DFT results

cubic nickel (Fm$\bar{3}$m), isolated [100] wire in vacuum, 0.59 nm in diameter,, 9-atom repeat unit / r²SCAN on rescaled PBEsol geometries (remark: not checked against measurements) / E − E$_{bulk}$ per atom at 0 K 1.277 eV per atom / excess energy per unit nominal surface area at 0 K 2.86 J/m2
cubic osmium monosilicide (Pm$\bar{3}$m), self-supporting film (orientation (111), thickness 1.78 nm), 21-atomic-layer slab with two Si-terminated surfaces / PBEsol on rescaled r²SCAN geometries (remark: not checked against measurements) / per-atom excess energy E$_{exc}$ vs. bulk (0 K, extra atoms vs. diamond Si) 0.139 eV per atom / 0 K surface excess energy per nominal area with a diamond-cubic silicon reservoir for off-stoichiometric atoms 1.57 J/m2
ZrN (Fm-3m), free-standing 2.29 nm thick (100) film, 10 atomic layers / PBEsol on rescaled r²SCAN geometries (remark: not checked against measurements) / E − E$_{bulk}$ per atom at 0 K 0.103 eV per atom / excess energy per unit nominal surface area at 0 K 1.59 J/m2
tetragonal ditungsten nitride (I4$_1$/amd), self-supporting film (orientation (001), thickness 0.79 nm), atomic layers: 12, termination: W on N (both surfaces), as-cut outer layer spacing: 0.14 Å / RPBE on rescaled r²SCAN geometries (remark: not checked against measurements) / E − E$_{bulk}$ per atom at 0 K 0.335 eV per atom / excess energy per unit nominal surface area at 0 K 1.71 J/m2
PtSi (Pnma), free-standing 0.98 nm diameter [100] nanowire, 28 atoms per repeat, as Pt14Si14 / DFT (r2SCAN) (remark: not checked against measurements; partly reconstructed from the ideal cut) / E − E$_{bulk}$ per atom at 0 K 0.555 eV per atom / excess energy per unit nominal surface area at 0 K 1.44 J/m2
orthorhombic palladium monosilicide (Pnma), isolated [100] wire in vacuum, 0.73 nm in diameter,, modeled as a periodic Pd$_8$Si$_8$ cell of 16 atoms / PBEsol on rescaled r²SCAN geometries (remark: not checked against measurements; partly reconstructed from the ideal cut) / E − E$_{bulk}$ per atom at 0 K 0.793 eV per atom / excess energy per unit nominal surface area at 0 K 1.60 J/m2
Rh (Fm-3m), free-standing 1.67 nm diameter [110] nanowire, 43 atoms per repeat / PBEsol on rescaled r²SCAN geometries (remark: not checked against measurements) / E − E$_{bulk}$ per atom at 0 K 0.552 eV per atom / excess energy per unit nominal surface area at 0 K 2.73 J/m2
hexagonal titanium (P6$_3$/mmc), self-supporting film (orientation (10$\bar{1}$0), thickness 0.51 nm), 4 atomic planes, both surfaces ending in Ti 0.85 Å above the adjacent plane as cut / DFT (r2SCAN) (remark: not checked against measurements; magnetic here, unlike the bulk, perhaps spuriously) / E − E$_{bulk}$ per atom at 0 K 0.908 eV per atom / excess energy per unit nominal surface area at 0 K 2.14 J/m2
hexagonal vanadium disilicide (P6$_2$22), self-supporting film (orientation (10$\bar{1}$1), thickness 0.74 nm), 16-atomic-layer slab with two Si-terminated surfaces, each cleaved 0.60 Å above the underlying Si layer / PBEsol on rescaled r²SCAN geometries (remark: not checked against measurements) / per-atom excess energy E$_{exc}$ vs. bulk (0 K, extra atoms vs. diamond Si) 0.476 eV per atom / 0 K surface excess energy per nominal area with a diamond-cubic silicon reservoir for off-stoichiometric atoms 2.27 J/m2
orthorhombic titanium disilicide (Cmcm), self-supporting film (orientation (001), thickness 1.07 nm), 6-layer slab / DFT (r2SCAN) (remark: not checked against measurements) / E − E$_{bulk}$ per atom at 0 K 0.276 eV per atom / excess energy per unit nominal surface area at 0 K 1.67 J/m2
Al3Ir (P63/mmc), free-standing 0.21 nm thick (11-20) film, 1 atomic layer / DFT (r2SCAN) (remark: not checked against measurements; partly reconstructed from the ideal cut) / E − E$_{bulk}$ per atom at 0 K 1.431 eV per atom / excess energy per unit nominal surface area at 0 K 1.60 J/m2
trigonal Cu$_2$Al$_3$ intermetallic (P$\bar{3}$m1), isolated [0001] wire in vacuum, 0.43 nm in diameter,, modeled as a periodic Al$_3$Cu$_2$ cell of 5 atoms / PBEsol on rescaled r²SCAN geometries (remark: not checked against measurements) / E − E$_{bulk}$ per atom at 0 K 1.321 eV per atom / excess energy per unit nominal surface area at 0 K 1.57 J/m2
trigonal Pd$_2$Al$_3$ intermetallic (P$\bar{3}$m1), isolated [2$\bar{1}$$\bar{1}$0] wire in vacuum, 0.76 nm in diameter,, modeled as a periodic Al$_7$Pd$_5$ cell of 12 atoms / DFT (r2SCAN) (remark: not checked against measurements; partly reconstructed from the ideal cut) / E − E$_{bulk}$ per atom (0 K, μ of excess atoms set to that of metallic Pd) 0.948 eV per atom / 0 K surface excess energy per nominal area with a metallic Pd reservoir for off-stoichiometric atoms 1.81 J/m2
orthorhombic hafnium disilicide (Cmcm), isolated [001] wire in vacuum, 0.41 nm in diameter,, modeled as a periodic HfSi$_2$ cell of 3 atoms / DFT (r2SCAN) (remark: not checked against measurements; magnetic here, unlike the bulk, perhaps spuriously) / E − E$_{bulk}$ per atom at 0 K 2.283 eV per atom / excess energy per unit nominal surface area at 0 K 2.33 J/m2
cubic hafnium(III) nitride (Fm$\bar{3}$m), self-supporting film (orientation (100), thickness 2.93 nm), 13-layer slab / DFT (r2SCAN) (remark: not checked against measurements) / E − E$_{bulk}$ per atom at 0 K 0.081 eV per atom / excess energy per unit nominal surface area at 0 K 1.65 J/m2
Al2Sc (Fd-3m), free-standing 1.19 nm diameter [110] nanowire, 33 atoms per repeat, as Al22Sc11 / DFT (r2SCAN) (remark: not checked against measurements; magnetic here, unlike the bulk, perhaps spuriously) / E − E$_{bulk}$ per atom at 0 K 0.593 eV per atom / excess energy per unit nominal surface area at 0 K 1.57 J/m2
orthorhombic ruthenium silicide Ru$_2$Si (Pnma), isolated [100] wire in vacuum, 0.61 nm in diameter,, modeled as a periodic Ru$_8$Si$_4$ cell of 12 atoms / PBEsol on rescaled r²SCAN geometries (remark: not checked against measurements) / E − E$_{bulk}$ per atom at 0 K 1.576 eV per atom / excess energy per unit nominal surface area at 0 K 3.00 J/m2
tetragonal diplatinum silicide (I4/mmm), self-supporting film (orientation (112), thickness 1.22 nm), 6-layer slab / RPBE on rescaled r²SCAN geometries (remark: not checked against measurements) / E − E$_{bulk}$ per atom at 0 K 0.187 eV per atom / excess energy per unit nominal surface area at 0 K 1.15 J/m2
tetragonal Ru$_2$Al$_3$ intermetallic (I4/mmm), isolated [100] wire in vacuum, 0.75 nm in diameter,, modeled as a periodic Al$_6$Ru$_4$ cell of 10 atoms / RPBE on rescaled r²SCAN geometries (remark: not checked against measurements) / E − E$_{bulk}$ per atom at 0 K 0.915 eV per atom / excess energy per unit nominal surface area at 0 K 1.98 J/m2
cubic platinum dialuminide (Fm$\bar{3}$m), self-supporting film (orientation (110), thickness 1.88 nm), 9-layer slab / PBEsol on rescaled r²SCAN geometries (remark: not checked against measurements) / E − E$_{bulk}$ per atom at 0 K 0.173 eV per atom / excess energy per unit nominal surface area at 0 K 1.52 J/m2
trigonal tantalum heminitride (P$\bar{3}$m1), isolated [10$\bar{1}$0] wire in vacuum, 0.82 nm in diameter,, modeled as a periodic Ta$_{14}$N$_7$ cell of 21 atoms / DFT (r2SCAN) (remark: not checked against measurements; magnetic here, unlike the bulk, perhaps spuriously) / E − E$_{bulk}$ per atom at 0 K 1.248 eV per atom / excess energy per unit nominal surface area at 0 K 3.06 J/m2
tetragonal Al$_3$Hf intermetallic (I4/mmm), self-supporting film (orientation (112), thickness 0.94 nm), Al3Ti-type (D0₂₂), slab of 4 atomic layers / DFT (r2SCAN) (remark: not checked against measurements) / E − E$_{bulk}$ per atom at 0 K 0.366 eV per atom / excess energy per unit nominal surface area at 0 K 1.62 J/m2
Mo2N (I41/amd), free-standing 1.12 nm thick (101) film, 18 atomic layers, both faces Mo-terminated and cut 0.94 Å above the next Mo/N layer / DFT (r2SCAN) (remark: not checked against measurements) / E − E$_{bulk}$ per atom at 0 K 0.380 eV per atom / excess energy per unit nominal surface area at 0 K 2.86 J/m2